Simulation summary

We ran GGA-PBEsol on Sr3TeO6 (strontium orthotellurate) (R-3) and found that its incompressibility is 102 GPa. We ran GGA-PBE on ZnSnN2 (P-4m2) and found that its V/N is 13.9 Å³ per atom. We ran MACE-MPA-0 (machine-learned potential) on spinel zinc indate (Fd-3m) (+1% biaxial strain in (001), no Poisson relaxation) and found that its strain-induced change in total energy is 2.409 meV per atom and its average in-plane stress (tensile positive) is 2.858 GPa. We ran AM05 on bcc molybdenum and found that its DOS within ~0.2 eV of EF is 0.613 states/eV per atom and its average band velocity magnitude at EF is 8.099 10⁵ m/s. When HfZr (P-6m2) is calculated with GGA-PBEsol, the DOS within ~0.2 eV of EF is 0.902 states/eV per atom and the average band velocity magnitude at EF is 3.056 10⁵ m/s. We ran GGA-PBEsol on MgZnSn2O6 (R3) (remark: doubtful: it includes the strain energy of another functional's geometry) and found that its heat of formation is -1.88 eV per atom. We ran rev-vdW-DF2 on ZrTi3Nb2N6 (P4/mmm) (remark: doubtful: it includes the strain energy of another functional's geometry) and found that its heat of formation is -1.62 eV per atom. We ran PET-OMAD-S (machine-learned potential) on Sn3Ge3N8 (Pm) ((001) biaxial strain, ε = +1.5%) and found that its strain-induced change in total energy is 3.616 meV per atom and its average in-plane stress (tensile positive) is 2.653 GPa. Experiment gives unstrained ScN (Fm-3m) a band gap of 0.9 eV. We ran AM05 on ScN (Fm-3m) (on the lattice of TiN) and found that its calculated energy gap is 0.00 eV. When Sr2ZrVO6 (P4/mmm) (+4.5% biaxial strain in (001), no Poisson relaxation) is calculated with PET-OMat-S (machine-learned potential), the strain-induced change in total energy is 55.84 meV per atom and the average in-plane stress (tensile positive) is 13.19 GPa. We ran PBE+D3(BJ) on cubic LAO (Pm-3m) (+4.5% biaxial strain in (111), no Poisson relaxation) and found that its harmonic mean of the directional hole effective masses is 0.966 mₑ, its strain-induced change in total energy is 61.41 meV per atom and its average in-plane stress (tensile positive) is 18.39 GPa. We ran PET-OMat-S (machine-learned potential) on a sheet of PbO (+3% uniaxial strain in its plane, at right angles to a shortest lattice vector) and found that its strain-induced change in total energy is 0.929 meV per atom and its in-plane uniaxial stress (+ tensile, − compressive) is 0.187 N/m. We ran r²SCAN on SrTi2SnO6 (P4/mmm) (under 1.5 GPa) and found that its a-axis lattice constant is 3.906 Å, its lattice parameter c is 7.819 Å, its volumetric mass density is 5.541 g/cm³, its average nearest-neighbor distance is 2.113 Å, its min. Sn–1NN distance is 2.762 Å and its distance from Sn to its farthest first-shell neighbor is 2.780 Å. We ran GGA-PBE on InGa3As2Sb2 (P3m1) (+2.4% biaxial strain in (0001), no Poisson relaxation) and found that its average nearest-neighbor distance is 2.636 Å, its min. Ga–1NN distance is 2.530 Å and its distance from Ga to its farthest first-shell neighbor is 2.725 Å. When TaNbC2 (R-3m) is calculated with PET-OMAD-S (machine-learned potential), the V/N is 11.0 Å³ per atom. When CoNi2Cu2 (R3m) ((0001) biaxial strain, ε = +0.5%) is calculated with GGA-PBE, the calculated energy gap is 0.00 eV.